First-principles data

[r²SCAN] hexagonal PtDyAs (space group P63/mmc): mean on site force constant (Dy) = 87 N/m, mean on site force constant (Pt) = 124 N/m, mean on site force constant (As) = 158 N/m
[r²SCAN] ZrSnO4 (space group C2/c): mean on site force constant (Zr) = 309 N/m, mean on site force constant (Sn) = 417 N/m, mean on site force constant (O) = 224 N/m
[r2SCAN+U] monoclinic RhCoSr2O6 (space group C2/m): mean on site force constant (Sr) = 91 N/m, mean on site force constant (Co) = 184 N/m, mean on site force constant (Rh) = 563 N/m, mean on site force constant (O) = 159 N/m
[r²SCAN] calcite-type ScBO3: mean on site force constant (Sc) = 231 N/m, mean on site force constant (B) = 609 N/m, mean on site force constant (O) = 325 N/m
[r2SCAN+U] monoclinic VB2O4 (space group C2/c): mean on site force constant (V) = 250 N/m, mean on site force constant (B) = 500 N/m, mean on site force constant (O) = 394 N/m
[r2SCAN+rVV10] monoclinic K2TeBr6 (space group P21/c): mean on site force constant (K) = 22 N/m, mean on site force constant (Te) = 180 N/m, mean on site force constant (Br) = 49 N/m
[r²SCAN] orthorhombic CuZr2Ge4 (space group Cmcm): mean on site force constant (Zr) = 174 N/m, mean on site force constant (Cu) = 104 N/m, mean on site force constant (Ge) = 130 N/m
[r²SCAN] cubic RhMn (space group Pm-3m): mean on site force constant (Mn) = 144 N/m, mean on site force constant (Rh) = 140 N/m
[r2SCAN+U] AgNiInF6 (space group P-31c): mean on site force constant (Ag) = 52 N/m, mean on site force constant (Ni) = 237 N/m, mean on site force constant (In) = 341 N/m, mean on site force constant (F) = 113 N/m
[r2SCAN+U] CeScO3 (space group Pnma): mean on site force constant (Ce) = 182 N/m, mean on site force constant (Sc) = 260 N/m, mean on site force constant (O) = 152 N/m
[r2SCAN+rVV10] monoclinic SnAlInF6 (space group Cm): mean on site force constant (In) = 42 N/m, mean on site force constant (Al) = 373 N/m, mean on site force constant (Sn) = 129 N/m, mean on site force constant (F) = 117 N/m
[r²SCAN] hexagonal Ba5As3O12Cl (space group P63/m): mean on site force constant (Ba) = 96 N/m, mean on site force constant (As) = 793 N/m, mean on site force constant (O) = 230 N/m, mean on site force constant (Cl) = 46 N/m